DFT results

revPBE gives a sheet of GeSSe a calculated electronic gap between occupied and empty levels of 0.190 eV. PBEsol gives a neutral missing Mn atom (v$_{Mn}$) in SrMnO$_3$ [I4/mcm] (simulation box of 40 atoms) a calculated electronic gap between occupied and empty levels of 0.000 eV. r2SCAN predicts that Nb on the Mo site (Nb$_{Mo}$) (next to 4 S and 2 Se) in Mo$_4$S$_4$SeTe$_3$ [Cm] (1-in-8 replacement) has a calculated electronic gap between occupied and empty levels of 0.000 eV. r2SCAN gives Bi on the Se site (Bi$_{Se}$) (site 2 of 2) in ordered CdS$_{0.6}$Se$_{0.4}$ [Cm] (16.7% Bi-doped) a calculated electronic gap between occupied and empty levels of 0.377 eV.